Simulation summary

crystal & space group & theory & remark & bulk modulus [GPa] & measured \\
\hline
cubic BiK2Na & F-43m & PET-OMat-S (machine-learned potential) & - & 13 & - \\
Ba2Pt3Ga & Pmm2 & hybrid DFT (HSE06) & - & 67 & - \\
Ag2ZnGeSe3S & Cm & PET-OMAD-S (machine-learned potential) & - & 59 & - \\
tetragonal Al2Cu4Y & I4/mmm & PET-OMat-S (machine-learned potential) & - & 106 & - \\
AgAlSiSe4 & I-4 & DFT-PBEsol & - & 38 & - \\
LaIr2Ga2 & I4/mmm & MACE-MPA-0 (machine-learned potential) & - & 106 & - \\
Sc3RhZn2 & P4/mmm & PET-OMat-S (machine-learned potential) & - & 88 & - \\
hexagonal Hf5O6Zr & P-6 & MACE-MPA-0 (machine-learned potential) & - & 168 & - \\
ScAu5 & P-62m & PET-OMat-S (machine-learned potential) & - & 120 & - \\
tetragonal InMo3 & P4/mmm & hybrid DFT (HSE06) & - & 176 & - \\
In2AlPSb2 & I-4m2 & DFT-PBEsol & - & 53 & - \\
monoclinic CTaZr & P21/m & SevenNet-0 (machine-learned potential) & doubtful: the cell is unstable against strain in DFT & 207 & - \\
Y3InO & Pm-3m & PET-OMAD-S (machine-learned potential) & - & 84 & - \\
tetragonal PSiW2 & P4mm & DFT-PBEsol & - & 255 & - \\
trigonal strontium disilicide & P-3m1 & PET-OMAD-S (machine-learned potential) & - & 55 & SrSi2 (SrSi2 type, P4332): bulk modulus 50.3 GPa \\
triclinic Cd2Hg4S3Se3 & P1 & MACE-MPA-0+D3(BJ) (machine-learned potential) & - & 50 & - \\
LuNbS4 & C2/c & SevenNet-l3i5 (machine-learned potential) & - & 70 & - \\
orthorhombic AuRbSSe & Pmc21 & DFT-PBEsol & - & 24 & - \\
hexagonal BaCu2 & P6/mmm & DFT (LDA) & - & 53 & - \\
tetragonal Cu2Hf2Pd & I4/mmm & DFT (r2SCAN) & - & 151 & - \\
rhombohedral PRbSn & R3m & DFT-PBEsol & - & 31 & - \\
monoclinic AuBaNaSeTe & P2 & DFT-PBEsol & - & 26 & - \\
rhombohedral C2ScTa & R3m & SevenNet-0 (machine-learned potential) & doubtful: the cell is unstable against strain in DFT & 204 & - \\
orthorhombic Ca2O3Zn & Immm & rigid-ion Morse (force field) & - & 128 & - \\
tetragonal BaNa2Sb2Sr & P-4m2 & HISS & - & 25 & - \\
orthorhombic AlAs2In4Sb3 & Imm2 & DFT-PBEsol & - & 49 & - \\
tetragonal AlBi4In4P & I-4m2 & DFT-PBEsol & - & 41 & - \\
cubic PRhTe & P213 & PET-OMAD-S (machine-learned potential) & - & 139 & - \\
tetragonal Al2As4MgSn & I-42m & DFT-PBEsol & - & 61 & - \\
orthorhombic BaMg2S3 & Immm & DFT-PBEsol & - & 59 & - \\
V2MnRu2Ir & I4/mmm & DFT (r2SCAN) & not the ground state & 230 & - \\
hexagonal GePtTi & P63/mmc & PET-OMAD-S (machine-learned potential) & - & 174 & - \\